[DFT (PBEsol)] TaNb₂Co₉ intermetallic in R3̄m, no. 166, (0001)-oriented surface, 12.3 Å thick layer: mean distance to the nearest neighbour = 2.468 Å, distance between the film's outermost nuclei = 10.27 Å, shortest distance between two atoms = 2.416 Å
[r2SCAN meta-GGA] B₄P₃Sb in Amm2, no. 38, neutral F interstitial (Fᵢ), relative to the pure elements, supercell of 64 atoms: formation energy = 0.75 eV
[HSE06 hybrid DFT] BaAgBi intermetallic in P4/nmm, no. 129, (100)-oriented surface, 7.5 Å thick layer: calculated smallest direct gap = 0.580 eV
[MS-B86bl] NaO (sodium oxide) in P6₃/mmc, no. 194, neutral vacancy on the Na sublattice (VNa) (site 2 of 2), cell size N_atoms = 32: net spin moment of the cell = 1 μB, largest spin moment on one atom = 0.139 μB
[DFT (PBEsol)] Ti₃TaCoAl₅ intermetallic in P4mm, no. 99: formation energy = -0.42 eV/atom
[mBJ] C40 CrSi2 in P6222, Ca substituting for Cr, 1 in 9 (remark: doubtful): net spin moment of the cell = 0.371 μB, largest spin moment on one atom = 0.095 μB
[r2SCAN meta-GGA] Pt₂Ge (platinum germanide) in I4/mmm, no. 139: lattice constant a = 3.972 Å, lattice constant c = 6.314 Å
[DFT (PBEsol)] Ca₂TiNi₃As₄ (calcium titanium nickel arsenide) in C222, no. 21, Pb substitutional on As (PbAs) (site 3 of 3), substituted fraction x = 1/12: lattice constant a = 5.825 Å, lattice constant b = 5.834 Å, lattice constant c = 10.08 Å, mean distance from the doped site to its 5 nearest neighbours = 2.679 Å, change in volume per atom = 2.601 %
[HSEsol] Sc6CN2 in C2/m, (100) surface, 20.6 Å film (remark: doubtful: it includes the strain energy of another functional's geometry): surface energy = 1.36 J/m2
[DFT (PBEsol)] Ga₃NAsSb (100) surface in Imm2, no. 44, 5.6 Å thick layer: surface energy = 0.59 J/m2
[vdW-DF-C09] Sc5SnTe5 in C2/m, (100) surface, 18.4 Å film: density of states within about 0.2 eV of the Fermi level = 0.403 states/eV per atom
[SevenNet-l3i5 (machine-learned potential)] Ca2Pt3Cu in R-3m, neutral Ca vacancy, 24-atom cell, from the pure elements: formation energy = 2.25 eV
[TPSS] WMnFe₄ intermetallic in F4̄3m, no. 216: density of states within about 0.4 eV of the Fermi level = 0.982 states/eV per atom, spin polarisation near the Fermi level = -24.96 %, largest spin moment on one atom = 3.266 μB
[r2SCAN meta-GGA] PtNiCu₆ intermetallic in C2/m, no. 12, (010)-oriented surface, 9.1 Å thick layer: surface energy = 1.88 J/m2
[DFT (PBEsol)] UAl4 in Imma (remark: not the ground state): density of states within about 0.2 eV of the Fermi level = 1.607 states/eV per atom, spin polarisation near the Fermi level = 51.35 %, largest spin moment on one atom = 1.692 μB
[r²SCAN+D3(BJ)-ATM] Ba6PdAg5 in Cmmm, (100) surface, 8.4 Å film: work function = 2.36 eV